| Crystal | Case | Theory | Remark | Result |
|---|---|---|---|---|
| aq. reaction producing CH3CH2OH + SiF(OH)3 from Si(OH)3(OCH2CH3) + HF | in pure water, 1 M undissociated molecules, continuum solvation only | ωB97M-V/SMD//B3LYP-D4 | checked against only a few measurements; the continuum hydrates HF too weakly | change in Gibbs energy on reaction at 25 °C -43.5 kJ mol⁻¹; electronic reaction energy -38.3 kJ mol⁻¹ |
| aq. reaction producing SiH2F(OH) + SbH3 from HF + SiH2(OH)(SbH2) | in pure water, 1 M undissociated molecules, continuum solvation only | LC-ωPBE-D3(BJ)/SMD//B3LYP-D4 | checked against only a few measurements; the continuum hydrates HF too weakly | change in Gibbs energy on reaction at 25 °C -110.1 kJ mol⁻¹ |
| reaction H2O + Sn(OH)3(OSnF(OH)2) → SnF(OH)3 + Sn(OH)4 in aqueous solution | in pure water, 1 M undissociated molecules, continuum solvation only | ωB97M-V/SMD//B3LYP-D4 | checked against only a few measurements | change in Gibbs energy on reaction at 25 °C -7.9 kJ mol⁻¹; electronic reaction energy 19.7 kJ mol⁻¹ |
| aq. reaction producing Si(CH3)(NH2)(OSiH3)2 + SiH3(OH) from Si(CH3)(OSiH3)3 + NH3 | in pure water, 1 M undissociated molecules, continuum solvation only | ωB97M-V/C-PCM//B3LYP-D4 | checked against only a few measurements | change in Gibbs energy on reaction at 25 °C 60.9 kJ mol⁻¹ |